Calculated properties

Q: What does PBEsol give for Cr1 Nb5 O6 (space group P4/mmm, no. 123)?
A: The ΔE_f is -2.01 eV atom⁻¹.

Q: What does r2SCAN give for Cl1 O4 P1 Sn1 (space group C2/c, no. 15)?
A: The net magnetic moment μ is 0.00 μB/atom.